DFT results

At the r2SCAN meta-GGA level, the (110) surface of chalcopyrite CdGeAs2 (I-42d) (8.6 Å film) shows a surface formation energy of 0.57 J m-2. At the r2SCAN meta-GGA level, a two-dimensional (2D) nanosheet of 2H-Te2W (P6_3/mmc, No. 194) (2 monolayers) shows an electron affinity (EA) of 3.63 eV. At the DFT-LDA level, Sb-site Ti (5-fold site) in MnSb2Se4 (C2/m, No. 12) (with 25% titanium) (remark: doubtful: the moment doesn't fit the electron count, so bands are partly filled on this k-mesh) shows a calculated electronic gap between occupied and empty levels of 0.000 eV. At the DFT (PBEsol) level, the (1 1 1) facet of damiaoite (In2Pt) (t_film = 14.7 Å) (remark: doubtful) shows a near-Fermi-level density of states (DOS, window half-width ≈ 0.2 eV) of 0.387 states/eV per atom. According to DFT (PBEsol), a neutral Ga vacancy defect in spinel CdGa2O4 (Fd-3m, No. 227) (supercell size: 28 atoms) has a total spin moment per cell of 2.999 μB and a highest spin magnetic moment among all atomic sites of 0.358 μB. According to DFT (PBE), IrPd intermetallic (P4/mmm, No. 123) has a c-axis resistivity–mean free path product of 4.898 10⁻¹⁶ Ω m² and a ΔE_mix vs. Fm-3m Pd and Fm-3m Ir of 187.5 meV/atom. According to DFT (PBE), Al-site Sn in FeAl intermetallic (Pm-3m, No. 221) (1/16 substitution) has a lattice parameter a of 2.898 Å, a ⟨d⟩ from the doped site to its 8 NNs of 2.563 Å and a per-atom volume change ΔV/V0 of 1.670 %. At the DFT (PBEsol) level, neutral antisite C on the N sublattice (next to 6 Hf) in CHfNZr (R-3m, No. 166) (supercell size: 32 atoms) shows a near-Fermi-level density of states (DOS, window half-width ≈ 0.4 eV) of 0.224 states/eV per atom. At the DFT-LDA level, a neutral Sc vacancy (site 2 of 2) in Sc3In2N5 (R-3m) (30-atom cell) (remark: doubtful: the moment doesn't fit the electron count, so bands are partly filled on this k-mesh) shows a total spin moment per cell of 1.343 μB and a highest spin magnetic moment among all atomic sites of 0.313 μB. At the DFT (PBE) level, a (110) film of ScInN2 (about 9 Å thick ({100} on the underlying cubic axes)) shows an ionization potential (IP) of 3.80 eV. According to PBE+D3(BJ), the (10-10) surface of wurtzite BP (P63mc) (13.8 Å film) (remark: doubtful: it includes the strain energy of another functional's geometry) has a surface formation energy of 1.92 J m-2. According to RPBE, Sc3InAlN5 (I4mm) (remark: doubtful: it includes the strain energy of another functional's geometry) has a formation energy per atom of -1.21 eV per atom. At the vdW-DF-cx level, indium gallium aluminum oxide (In2GaAlO6) (R3, No. 146) (remark: doubtful) shows a hole effective mass (harmonic mean over directions) of 1.601 mₑ. At the DFT (PBEsol) level, the (10-10) facet of InBi intermetallic (P6_3/mmc, No. 194) (t_film = 3.6 Å) shows a work function Φ of 4.45 eV. At the SevenNet-0 (machine-learned potential) level, the (1 1 0) facet of Pb3SeSnTe3 (P4/mmm, No. 123) (t_film = 9.7 Å) shows a surface formation energy of 0.15 J m-2. At the DFT (PBEsol) level, Bi-site Cd (site 1 of 2) in scandium bismuth aluminum oxide (ScBi2AlO6) (R3, No. 146) (with 25% cadmium) (remark: doubtful) shows a lattice constant c of 13.72 Å. According to DFT (PBE), copper silver oxide (Cu3AgO2) (R-3m, No. 166) has a formation energy per atom of -0.35 eV per atom. At the r2SCAN meta-GGA level, the (11-20) facet of ordered Mg0.5Hg0.5Se (R3m, No. 160) (t_film = 8.6 Å) shows a calculated minimum direct band gap of 1.752 eV. At the LDA (VWN) level, a thin film exposing the (110) face of lithium silver germanide (LiAg2Ge) (ca. 9 Å thick, outermost silver exchanged for indium) shows a calculated VBM–CBM gap of 0.00 eV. At the DFT (PBEsol) level, Au-site Ag in scandium gold silicide (ScAuSi) (P-6m2, No. 187) (1/8 substitution) shows a near-Fermi-level density of states (DOS, window half-width ≈ 0.4 eV) of 0.359 states/eV per atom. At the DFT (PBE) level, cubic CdCl3Rb shows a lattice parameter a of 5.269 Å, a mass density of 3.453 g/cm³, an average distance from each atom to its closest neighbor of 2.853 Å and a Rb–neighbour distance averaged over the 12 closest atoms of 3.726 Å. According to rSCAN, Fe-site In in Cu2FeGeS4 (Fmm2, No. 42) (1/4 substitution) (remark: doubtful: the moment doesn't fit the electron count, so bands are partly filled on this k-mesh) has a total spin moment per cell of 3.742 μB and a highest spin magnetic moment among all atomic sites of 3.300 μB. According to DFT (PBE), the (1 0 0) facet of Fe3Co2Ni intermetallic (Cmmm, No. 65) (t_film = 7.6 Å) has a work function Φ of 4.43 eV. According to revPBE, Cs2F3H3Mn (Fmm2, No. 42) has a total magnetic moment per atom of 0.33 μB/atom.